Simulation summary

According to BLYP, ordered Ge0.125Si0.875 [No. 8] has a computed band gap of 0.8 eV.
When CuGaSe2 (I-42d) is measured, the band gap is 1.7 eV (chalcopyrite). According to SCAN, chalcopyrite CuGaSe2 [I-42d] has a computed band gap of 0.4 eV.
According to revPBE, ZrVSiN [No. 160] has a computed band gap of 0.0 eV.
According to r²SCAN, ordered Mg0.125Zn0.875S0.75Se0.25 [No. 156] has a computed band gap of 2.2 eV.
According to revTPSS, the magnesium silicide MgSi [No. 63] has a computed band gap of 0.0 eV.
According to HSE06@PBE, ordered MoS1.75Se0.25 [No. 156] has a computed band gap of 1.1 eV.
At the DFT-LDA level, the rubidium indium copper nitride RbInCuN2 [No. 115] shows a computed band gap of 0.0 eV.
According to GGA-PBEsol, the tungsten molybdenum oxide W2MoO9 [No. 164] (uniaxial strain ε = +1.6% along [0001]) has a computed band gap of 0.3 eV.